Q: What does r²SCANh give for Zn2Al3As3Te2 in Imm2?
A: The computed bandgap is 2.18 eV.

Task: estimate the r²SCAN+rVV10 result for EuCO3 in Pmmn.
Answer: computed bandgap 1.21 eV

Task: estimate the DFT (r2SCAN) result for Fe₃Mn₄CdO₁₂ in Im3̄, #204.
Answer: computed bandgap 0.00 eV

Q: What does DFT (r2SCAN) give for LiBF₄ in P3₁21, #152?
A: The computed bandgap is 9.42 eV.

Task: estimate the DFT (r2SCAN) result for Fe₃La₄O₁₂ in R3̄, #148.
Answer: computed bandgap 0.00 eV

Q: What does r²SCAN0 give for CsPF₆Ar₂ in Fm3̄m, #225?
A: The computed bandgap is 11.15 eV.

Q: What does DFT (r2SCAN) give for Gd₄CON₂ in R3̄m, #166?
A: The computed bandgap is 0.00 eV.

Task: estimate the r²SCAN+U result for Fe₂Sr₃O₅Br₂ in I4/mmm, #139.
Answer: computed bandgap 2.64 eV